Simulation summary

aluminum orthoniobate (AlNbO4) (space group P-4m2), P = 5 GPa by CHGNet 0.3.0+D3(BJ) (machine-learned potential) → volume 10 Å^3/atom
tungsten triselenide (WSe3) (space group P4/ncc), biaxial ε∥ = -1%, (001) plane by PBE+D3(BJ) → volume 28 Å^3/atom
Sn3S2Se4 (space group P3m1), +1.5% [1-100] uniaxial strain by r2SCAN+D3(BJ) → mean transverse strain ε_trans -0.412 %
HfTi3Si8 (space group C222), -2.4% biaxial strain in the (001) plane by PBE → DOS near EF (about ±0.4 eV) 0.339 states/eV per atom, average in-plane normal stress (+ tensile, − compressive) -11.32 GPa